formula & symmetry & functional & m_h* along c [m₀] & a-axis hole mass m_h,a [m₀] & hole mass along the b-axis [m₀] \\
\hline
calcium stannate & Pnma, orthorhombic & DFT (r2SCAN) & 3.0 & 4.1 & 5.2 \\